First-principles data

Compound; Space group; Method; Result
ScAlSe3; Ama2, no. 40; r²SCAN+rVV10; "gap slope with pressure -38.2 meV/GPa; theoretical gap slope with log volume 0.76 eV; theoretical least direct gap slope with log volume 0.76 eV; hydrostatic bulk modulus 20.0 GPa"
Chevrel-phase YMo6S8; R-3; DFT (r2SCAN); states at the Fermi level 0.37 per eV per atom
LiTl3Mn2Br9; P-3m1, no. 164; r²SCAN+U+rVV10; "nearest neighbours (Mn–Br) 2.55 Å; nearest neighbours (Li–Br) 2.63 Å; nearest neighbours (Tl–Br) 3.55 Å"
Ag8CuF6; P-1, no. 2; DFT (r2SCAN); "states at the Fermi level per eV per atom of its element (Ag 4d) 0.034; states at the Fermi level per eV per atom of its element (Cu 3d) 0.13; states at the Fermi level per eV per atom of its element (F 2p) 0.036"
ZrAu2; P6/mmm; DFT (r2SCAN); "permittivity at 633 nm (ε1) -5.3; permittivity at 633 nm (ε2) 23"
Cs2SnBr4Cl2; C2/m, no. 12; r²SCAN+rVV10; "electrons per atom (filled shells, Cs 5p) 6.0; band centre from the valence band top (filled shells, Cs 5p) -6.47 eV; electrons per atom (filled shells, Sn 5s) 1.1; band centre from the valence band top (filled shells, Sn 5s) -7.56 eV; electrons per atom (filled shells, Sn 5p) 1.8; electrons per atom (filled shells, Br 4p) 5.5"
Nb3MoIr4; Pmmm, no. 47; DFT (r2SCAN); "nearest neighbours (Nb–Ir) 2.72 Å; nearest neighbours (Nb–Mo) 2.76 Å; nearest neighbours (Mo–Ir) 2.78 Å"
Cs2PtH4; P42/mnm, no. 136; DFT (r2SCAN); mean electron effective mass 1.60 m_e
CuSb2F12; P-1; r²SCAN+U+rVV10; sizes of spin moments (with spin-orbit coupling, Cu) 0.83 μB
Ca2Pt3Sn; R-3m; DFT (r2SCAN); "shear modulus 49.5 GPa; Young's modulus 131 GPa; Poisson ratio 0.32; density 10.9 g/cm³; hydrostatic bulk modulus 120 GPa; universal anisotropy index 0.61"
Sc2Co3Ge5; C2/c, no. 15; DFT (r2SCAN); volume 15.0 Å³/atom
SrMg5Ag2; Immm, no. 71; DFT (r2SCAN); bulk modulus 40 GPa
RhTeI; C2/m; r²SCAN+rVV10; "hole density of states mass 3.3 m_e; effective density of valence states at 300 K 1.5e+20 per cm³; distance to the next valence band 0.08 eV"
HfCuIn; Cmcm, no. 63; DFT (r2SCAN); "mean Bader charge (Hf) 1.12 e; mean Bader charge (Cu) -0.73 e; mean Bader charge (In) -0.39 e"
RaCoIO6; P312, no. 149; r²SCAN shifted to the HSE06 gap; "refractive index at long wavelengths 1.91; electronic permittivity 3.66; refractive index at 589 nm 1.95; birefringence at long wavelengths 0.103; birefringence at 589 nm 0.120; Abbe number 31"
Ba2MgNpO6; Fm-3m, no. 225; r²SCAN+U; "mean Bader basin volume (Ba) 22.4 Å³; mean Bader basin volume (Mg) 4.7 Å³; mean Bader basin volume (Np) 13.3 Å³; mean Bader basin volume (O) 13.8 Å³"